Computed values

At the r2SCAN+rVV10 level, Al0.75Sc0.25N (wurtzite), Gd content 4.17% of cation sites (0 GPa, Al34Sc12Gd2N48 quasirandom supercell, single configuration) shows an effective coordination number of N of 3.7 and an average bond length l_av of N of 1.938 angstrom.

According to HISS, a Si dangling bond (backed by three Si, a centre of the Pb family) near the interface of Si(001)/SiO2 interface, model 2 (1.2 Å into the Si from interface 2, total charge 0, reaction: Si-H + HF → Si-F + H2) (remark: one path at one site in one model; the products have a lower arrangement; not checked against measurements) has an energy of the final state with respect to the neutral passivated site alone and a free HF molecule of -0.19 eV.

At the r2SCAN level, substitutional tantalum in Ge-I (N↑ − N↓ equivalent to 1 μB at q = 0 and 2 μB at q = -1) (remark: such barriers missed their lab check, and real ones can be far lower) shows a classical barrier to electron trapping by the defect in charge state 0, from configuration-coordinate curves of 0.71 eV, a Marcus barrier for conduction-band electron capture by the 0 charge state of 0.69 eV and a non-radiative hole-capture barrier by Marcus theory, starting from charge state -1 of 0.11 eV.

According to HSE06 on r2SCAN+rVV10 geometries, an (010)-oriented 180° domain boundary in polar orthorhombic Hf0.5Zr0.5O2, space group Pca2_1 (with the tetragonal pattern kept and the polar layers shifted by half a cell, cations ordered in planes that alternate along c, at -2% biaxial strain across the polar axis) (remark: not checked against measurements) has a calculated energy gap (of a single domain, on the supercell's k-mesh) of 5.6 eV, a calculated energy gap (with the walls, on the supercell's k-mesh) of 5.6 eV, a ΔE_v (relative to single domain) of 0.08 eV and a CBO relative to a single domain of 0.01 eV.

According to PBE0-D3(BJ)//ωB97X-D3(BJ), the gas-phase DEA channel GeCl(OH) + e⁻ → GeCl⁻ + OH (remark: not checked against measurements) has a thermochemical onset at 0 K of 3.01 eV.

At the PW6B95-D3(BJ)//ωB97X-D3(BJ) level, the reactant complex of the gas-phase reaction MoH2Cp2 + cyclo[OSiH2OSiH2OSiH2OSiH2] → MoH(OSiH2OSiH2OSiH2OSiH3)Cp2 (singlet; second reactant: a molecular model of a siloxane ring of four Si; surface modeled: silica) (remark: not checked against measurements) shows an enthalpy change from the free reactants at 298 K of -40.0 kJ/mol.

At the scalar-relativistic r2SCAN level, the isolated neutral Ne–Ru diatomic system (lowest electronic state found, relative to the separated-atom limit) (remark: not checked against measurements) shows a V(r = 3 Å) of 0.026 eV.

According to ωB97M-V without VV10//ωB97X-D3(BJ), gaseous SnCl2(CO) (name: carbonyldichlorotin) has a μ of 3.43 D.

At the r2SCAN-D4/SMD//B3LYP-D4 with 12 explicit outer waters level, the formation of [Cu(C7H5O2)(H2O)] and 3 H2O from [Cu(H2O)4]⁺ and C7H5O2⁻ in aqueous solution (ligand, in any protonation state: benzoate) (remark: the same calculation in ωB97M-V/SMD missed its lab check; the method's mean absolute error on like measurements is 1.9 log units) shows a common logarithm of the equilibrium binding constant at 25 °C of 2.6.

At the r2SCAN level, a free-standing 0.6 nm diameter [110] nanowire of Mo (space group Im-3m) (8 atoms/cell, 300 K, I ∥ wire axis) (remark: not checked against measurements; magnetic here, unlike the bulk, perhaps spuriously; functionals differ widely on its moments; another spin state competes; the k-mesh may miscount a channel) shows a ballistic conductance G_b with E_F shifted by -0.2 eV of 3.70 G₀, a ballistic conductance G_b with E_F shifted by -0.1 eV of 2.05 G₀, a ballistic conductance G_b with E_F shifted by +0.1 eV of 1.94 G₀ and a ballistic conductance G_b with E_F shifted by +0.2 eV of 2.78 G₀.

At the PBEsol level, Ca2Cu2Ga (space group Immm) (r2SCAN-optimized geometry with lattice parameters a < b < c) shows a G/A (ballistic) across (001) of 0.271 ×10¹⁵ S/m², a G/A (ballistic) across (100) of 0.575 ×10¹⁵ S/m², a G/A (ballistic) across (010) of 0.475 ×10¹⁵ S/m², a G/A (ballistic) across (110) of 0.584 ×10¹⁵ S/m², a G/A (ballistic) across (101) of 0.555 ×10¹⁵ S/m² and a G/A (ballistic) across (011) of 0.426 ×10¹⁵ S/m².

At the r2SCAN+rVV10 level, the reaction Br* + H* → HBr(g) (recombinative desorption) at two bonded surface atoms (Ge-Br and Sn-H) on otherwise H-covered Ge(110) (1.36 nm² cell) shows a d(Br–H) at the TS (bond formed) of 1.62 angstrom, a d(Sn–H) at the TS (bond cleaved) of 2.18 angstrom, a d(Ge–Br) at the TS (bond cleaved) of 2.71 angstrom and a lower bound on ν_imag at the transition state of 230 1/cm.

According to ωB97M-V//ωB97X-D3(BJ), gaseous Ru(C6H6)2 (name: bis(benzene)ruthenium) (remark: the ion is at best metastable) has a C 2p character of the added electron's orbital after structural rearrangement of the anion of 68 %, a Ru 4d character of the added electron's orbital after structural rearrangement of the anion of 29 % and a spatial extent (rms radius) of the excess-electron orbital in the anion at its rearranged geometry of 2.3 angstrom.

According to r2SCAN+rVV10, free-standing monolayer 1H-MoS2 with one Nb_Mo substitutional defect and one adsorbed Zr atom (remark: this method missed its lab check; a lower state that displaces an atom of the sheet isn't counted) has a binding energy at the most stable site, relative to the free atom (positive = bound) of 4.43 eV, an energy change on moving one Zr atom from the bulk to its most stable site of 1.52 eV and a ΔE at the most stable site, relative to an adatom on the defect-free sheet of -1.48 eV.

According to optB88-vdW//rev-vdW-DF2, atomic Co adsorbed on Co/Si-terminated CoSi(100) (periodic surface cell of 1.17 square nanometres) (remark: not checked against measurements) has a mean formation energy per adsorbate under Co-rich conditions (μ_Co of the bulk solid) at 0.9 nm⁻² of 1.08 eV, a mean formation energy per adsorbate under Co-rich conditions (μ_Co of the bulk solid) at 20.5 nm⁻² of 0.33 eV and a mean formation energy per adsorbate under Co-rich conditions (μ_Co of the bulk solid) at 23.0 nm⁻² of 0.41 eV.

According to r2SCAN on r2SCAN+rVV10 geometries, one NH3 molecule in borophosphosilicate glass with a 3:2:14 molar ratio of boron to phosphorus to silicon (model composition Si28B6P4O75) (min.-energy site, 1 cell, d(center–nearest atom) = 2.2 Å in pristine glass, min. contact d(N···B) = 1.69 Å) (remark: not checked against measurements; the glass is a bond-switching model; a structure isn't fully relaxed) has an E(host + dissolved gas) − E(host) − E(free gas) of -0.74 eV.

At the r2SCAN level, an In atom (bonded to 5 O; to 6 O without the defect; 2.33 Å from the defect) at an O vacancy (charge +2; the missing O was bonded to 3 In; nearest metals In at 2.1 Å, In at 2.2 Å, In at 2.3 Å, In at 3.2 Å and In at 3.3 Å) in a-InGaZnO (In:Ga:Zn = 3:1:1) (remark: not checked against measurements; a learned potential made the glass; without the cell's charged background, about 0.2 eV higher per unit of positive charge; with the core hole its sign may differ) shows an initial-state In 1s core-level binding energy shift relative to the In average in the defect-free film of 0.45 eV and an initial-state ΔBE(In 1s) vs. the same atom without the defect of 0.57 eV.

According to LDA on r2SCAN+rVV10 geometries, a free-standing (100) film of 8 cation layers cut from rock salt (Fm-3m) MgO (2×2 cell, with 2 × (O replaced by NH) on each face per 35 Å² cell) (remark: not checked against measurements) has a specific surface energy (mean of both faces, relative to the crystal and free NH3 and H2O at 0 K) of 2.7 J/m^2, an energy relative to the bulk rock salt (Fm-3m) phase and free NH3 and H2O at 0 K of 366.3 meV per cation and a surface functionalization energy per O replaced by NH (from the bare film, reactant NH3, byproduct H2O, negative if downhill) of 1.624 eV.

According to RPBE//rev-vdW-DF2, NH3(a) → NH2(a) + H(a) on the Si-terminated (112) face of the tetragonal polymorph of MoSi2 has an E_a from the adsorbed reactant of 0.96 eV and an E_a,app (from the gas-phase reactant) of 0.37 eV.

At the r2SCAN level, an O atom (bonded to 1 In and 3 Zn; 3.40 Å from the defect) at an O vacancy (charge 0; the missing O was bonded to 1 In, 1 Ga and 1 Zn; nearest metals Ga at 1.4 Å, In at 1.8 Å, Zn at 2.5 Å, In at 3.5 Å and In at 3.5 Å) in a-InGaZnO (In:Ga:Zn = 1:1:4) (remark: such values missed their lab check; a learned potential made the glass) shows a ¹⁷O quadrupole coupling C_Q (eQV_zz/h) of 3.05 MHz and a η (EFG) of 0.35.

According to PBE0-D3(BJ), gaseous Pd(CO)3 has an electric dipole moment of 0.00 D, an E(HOMO) of -7.57 eV, a calculated ΔE_HOMO-LUMO of 5.09 eV, a ZPE of 57.5 kJ/mol, a standard absolute molar entropy, 298 K of 378 J/(mol K) and a harmonic vibrational frequency of the most intense IR band of 2146 1/cm.

At the transition-state theory on rev-vdW-DF2//r2SCAN+rVV10 level, the reaction O-H* + MoOF4 → O-MoF4(OH)* on a-SiO2 (4.1 OH/nm²) (1.45 nm² supercell, gas pressure 10 Pa) (remark: this method missed its lab check on sticking probabilities; one patch of a glass that a learned potential made; the product can fall back, so it assumes a further step that takes 1 s; the slab has a lower form; with estimated vibrations) shows a log10 of the site-normalised net rate (s⁻¹) at 150 °C, parallel reactions not considered of -10.6, a log10 of the site-normalised net rate (s⁻¹) at 250 °C, parallel reactions not considered of -11.2, a log10 of the site-normalised net rate (s⁻¹) at 350 °C, parallel reactions not considered of -11.7 and a log10 of the site-normalised net rate (s⁻¹) at 450 °C, parallel reactions not considered of -12.0.

According to r2SCAN, AlN (wurtzite), Gd content 33.3% of cation sites ((0001)-oriented film at -2% biaxial strain, single Al32Gd16N48 special quasirandom structure, monodomain) (remark: not checked against measurements) has a piezoelectric tensor element e33 of 1.25 C m⁻², a piezoelectric tensor element e31 of -0.83 C m⁻², a piezoelectric tensor element e15 of -0.64 C m⁻² and an effective e31 of a clamped film of -1.41 C m⁻².

At the optB88-vdW//rev-vdW-DF2 level, HI(ads) + O(ads) → OH(ads) + I(ads) on Al-terminated Al3Ta(110) (remark: the same calculation in rev-vdW-DF2 missed its lab check; the path may rise further; only an estimate, as no saddle converged; the top lies below the separated reactants or products) shows an energy barrier measured from the isolated adsorbed reactants of -0.01 eV.

According to PBE0-D3(BJ)//ωB97X-D3(BJ), gaseous Pd(allyl) (name: (allyl)palladium) (remark: not checked against measurements; lacks the spin-orbit correction) has an electron affinity (vertical) of 0.29 eV.

At the ωB97M-V//ωB97X-D3(BJ) level, the splitting of gaseous LuI⁻ into a neutral lutetium atom and a singly charged iodine anion (remark: not checked against measurements; includes a large, rough spin-orbit shift; an atom's spin-orbit lowering may be too small; more diffuse functions might bind the anion more) shows an E_diss at 0 K of 1.31 eV.

At the RPBE//r2SCAN+rVV10 level, the ligand transfer F* + TiCl4 → Cl* + TiFCl3, which hands Cl to a top Hf atom (originally bonded to 5 F and 3 O) on HfO2(-111) (monoclinic, fluorinated surface, 18.3 F/nm²) (in-plane supercell area: 1.31 nm2) (remark: r2SCAN+rVV10 missed its lab check on barriers; a higher saddle may lie on the way; the ligand ends on another atom; the saddle may be that of another motion; the starting site has a lower form; the surface is metastable, as it has a lower form) shows an overall activation energy with desorption included, taken as the largest climb from any state to a later one of 1.59 eV.

At the r2SCAN level, heavily Sb-doped In2O3 (Ia-3) with 3.12% substitution on the In sublattice (9.5×10²⁰ cm⁻³) (periodically repeated neutral dopants, site with 6 O neighbors and point symmetry -3, r2SCAN lattice constants of the pristine host, no SOC) (remark: not checked against measurements; another form is close in energy, and other methods may prefer it) shows a doping-induced shift of the lowest VBM-derived level of -0.353 eV, a weight of the lowest split VBM level in the spectral function of 9 %, a ΔE on doping of the 2nd-lowest split VBM level of -0.034 eV and a share of the valence-band-edge spectral weight in the second-lowest split level of 85 %.

According to optB88-vdW//rev-vdW-DF2, cyclo-C(CO)CHCHCHCH_ads at the Rh(211) surface (remark: the same calculation in rev-vdW-DF2 missed its lab check on binding energies) has a free energy of adsorption with harmonic vibrational contributions at 200 °C and 10 Pa of -2.13 eV, a free energy of adsorption with harmonic vibrational contributions at 300 °C and 10 Pa of -1.82 eV and a free energy of adsorption with harmonic vibrational contributions at 400 °C and 10 Pa of -1.51 eV.

At the r2SCAN+rVV10 level, SiMe4 adsorbed on fluorinated monoclinic ZrO2(-111), with 18.0 F per nm² (associative (non-dissociative) adsorption at 0.75 nm⁻²) (remark: not checked against measurements; the surface is metastable, as it has a lower form) shows an adsorption energy (negative if bound) of -0.43 eV.

According to HSE06 on r2SCAN geometries, an O atom (neighbours In at 2.13 Å (which has 6 O), In at 2.15 Å (6 O), In at 2.16 Å (6 O), Zn at 2.28 Å (3 O); 3.62 Å from the defect) at an O vacancy (charge 0; the missing O was bonded to 1 In and 3 Zn; nearest metals Zn at 1.7 Å, Zn at 1.9 Å, In at 2.2 Å, Zn at 2.4 Å and Zn at 3.1 Å) in a-In-Zn-O (cation ratio In:Zn = 1:3) (remark: such values missed their lab check; a learned potential made the glass; it may ionize in a larger cell) has a ¹⁷O quadrupole coupling C_Q (eQV_zz/h) of 3.71 MHz and a η (EFG) of 0.41.

According to HSE06, interstitial Cu in zinc-blende SiGe (space group F-43m) (an ordered alloy, charge 0, spin 1/2, about Td symmetry, nucleus: Cu with 4 Si at 2.45 Å and 6 Ge at 2.80 to 2.81 Å, part of the defect and with the most spin) (remark: probably depends on the cell's size) has a Voronoi spin population of the atom of 0.130 electrons, a PAW-sphere s spin population of the atom of 0.064 electrons, a spin-up minus spin-down p occupation in the atom's PAW sphere of 0.003 electrons and a d-projected spin magnetization within the atom's PAW sphere of -0.010 electrons.